Calculated properties

Ag6BiSbS8 (P-42m) by r2SCAN+rVV10 → calculated band gap 0.0 eV
Mg₁₆BiSb₇N₂₄ (Pm, no. 6) by r2SCANh → formation energy -0.5 eV per atom
Bi₃Ba₇ (I4/mmm, no. 139) by r2SCAN+rVV10 → density 6.00 g/cm³, energy above competing phases 75 meV/atom, cohesive energy 3.17 eV/atom, states at Fermi level 0.64 per eV per atom
Cu₃AgO₄ (P2/m, no. 10) by DFT (r2SCAN) → volume 12 Å³ per atom
takedaite (Ca₃B₂O₆), gap: HSE06, wavelength: 589, thickness: 500 by DFT (r2SCAN) → calculated Kane energy of the transition across the least direct gap 0.01 eV
SnRu₄Ge₂Si (P1, no. 1), (1 0 2̄) face by DFT (r2SCAN) → surface energy 1.7 J/m²
InAs, (1 1 0) face by DFT (r2SCAN) (remark: on (110), nearest to As and In) → energy of CH4's fragments side by side in r2SCAN 0.61 eV
SrCaScTaO6 (Pc) by hybrid DFT (HSE06) → calculated least direct gap 5.38 eV, calculated band gap with spin-orbit coupling 5.29 eV
In₂NaRbF₆ (Pc, no. 7) by r2SCAN+rVV10 → volume 16 Å³ per atom
Cr₃Mg₂N₅ (R3̄m, no. 166) by DFT (r2SCAN) → formation energy -0.8 eV per atom
MnCo6Ir2 (P-31m), element: Ir by DFT (r2SCAN) → surface energy of the lowest termination of the easiest face 1.75 J/m², work function of the lowest termination of the easiest face 5.02 eV, share of Ir in the easiest face as seen from above 62 %
BiYSr₃Se₃ (I4̄3m, no. 217) by DFT (r2SCAN) → density 5.32 g/cm³, energy above competing phases 49 meV/atom, cohesive energy 4.44 eV/atom
NaBi2 (Immm) by DFT (PBEsol) → volume 30 Å³ per atom
ZnNiO3 (R-3) by r2SCAN+rVV10 → magnetic moment 0.0 μB per atom
Mo₂SrO₇ (P1̄, no. 2) by hybrid DFT (HSE06) → calculated least direct gap 3.24 eV
W₈TiSi (Cmmm, no. 65) by DFT (r2SCAN) → formation energy 0.0 eV per atom